{"compound": "monoclinic LuNbO4", "space_group": "P21/c, monoclinic", "method": "SevenNet-0 (machine-learned potential)", "lowest optical phonon at the zone centre (negative if imaginary) [cm⁻¹]": -135.9}
{"compound": "delafossite AgAlO2", "space_group": "R-3m", "system": "+0.8% biaxial strain in the (10-10) plane", "method": "DFT-r2SCAN", "lowest optical phonon at the zone centre (negative if imaginary) [cm⁻¹]": 96.90, "mean electronic relative permittivity": 5.330, "long-wavelength refractive index (mean over directions)": 2.309}